[DFT-HSE06] an O vacancy with added 2 H near the interface of amorphous Al2O3 on amorphous SiO2, 0.5 Å into the amorphous SiO2 from interface 1 (remark: one site in one model; shallow levels aren't counted; the passivant doesn't stay bonded at the defect; includes a wider rearrangement of the stack): stable charge with the Fermi level at the VBM of amorphous Al2O3 = 4 e, stable charge with the Fermi level at the CBM of amorphous Al2O3 = -2 e